First-principles data

[DFT (r2SCAN)] RbLi5Bi2 (P3m1): softest optical mode frequency at q = 0 (negative if unstable) = 26.50 cm^-1
[DFT-PBEsol] W2TaMo3 (#10): softest optical mode frequency at q = 0 (negative if unstable) = 120.6 cm^-1, total EPC strength λ = 0.250, electron mean free path (EMFP) at room temperature = 19.55 nm
[DFT-PBEsol] LaCu4Ag2 (#139): softest optical mode frequency at q = 0 (negative if unstable) = 43.65 cm^-1, phonon-induced electrical resistivity parallel to the basal plane at room temperature = 36.78 μΩ·cm, 300 K lattice-scattering resistivity along c = 39.02 μΩ·cm, total EPC strength λ = 0.676, electron mean free path (EMFP) at room temperature = 3.272 nm
[hybrid DFT (HSE06)] Bi2AsN (P4/mmm): softest optical mode frequency at q = 0 (negative if unstable) = -288.4 cm^-1
[DFT (r2SCAN)] B19 WIr (#51), (001) in-plane biaxial strain of +0.8%: softest optical mode frequency at q = 0 (negative if unstable) = 82.14 cm^-1
[SevenNet-l3i5 (machine-learned potential)] Pd3InC (#221): softest optical mode frequency at q = 0 (negative if unstable) = 25.35 cm^-1
[DFT-PBEsol] ZnIn2TiO6 (#146), [0001] axis strained by -4.5%, remaining dimensions unchanged: softest optical mode frequency at q = 0 (negative if unstable) = 126.0 cm^-1, average high-frequency dielectric constant = 5.550, mean long-wavelength refractive index = 2.356, Δn (n_e − n_o) = -0.158
[hybrid DFT (HSE06)] Hf4PtPd (P4/mmm): softest optical mode frequency at q = 0 (negative if unstable) = 54.89 cm^-1
[DFT (r2SCAN)] IrRhPt4Al6 (#139): softest optical mode frequency at q = 0 (negative if unstable) = 37.23 cm^-1
[PET-OMat-S (machine-learned potential)] Pt7Ni (Fm-3m): softest optical mode frequency at q = 0 (negative if unstable) = 66.11 cm^-1
[DFT (r2SCAN)] TaPd2 (#71), -2.25% (100) biaxial strain, out-of-plane dimension fixed: softest optical mode frequency at q = 0 (negative if unstable) = 131.6 cm^-1
[DFT-PBEsol] Ta2CuAl (#139): softest optical mode frequency at q = 0 (negative if unstable) = 113.4 cm^-1